When Si₇Ge₄Sn₃ (space group Cm) ((010) biaxial strain, ε = +1.2%) is calculated with HSE06@PBE, the theoretical Eg is 0.66 eV. We ran EAM (force field) on NiAuCuAl (space group F-43m) and found that its lowest q = 0 optical phonon frequency ν_opt (minus sign if imaginary) is 123.8 cm⁻¹. When Ag₃Cu₂Cl₅ (space group C2/m) is calculated with PBEsol, the a-axis length is 13.16 Å, the cell length b is 4.107 Å, the lattice constant c is 8.875 Å, the density is 4.925 g/cm^3, the average nearest-neighbour interatomic distance is 2.392 Å and the cell angle beta (conventional cell) is 118.0 °. We ran EAM (force field) on Co2PdNi4 (space group R-3m) (+2.4% biaxial strain in the (0001) plane) and found that its strain energy is 12.37 meV atom⁻¹ and its average in-plane stress (σxx + σyy)/2 (tensile > 0) is 6.527 GPa.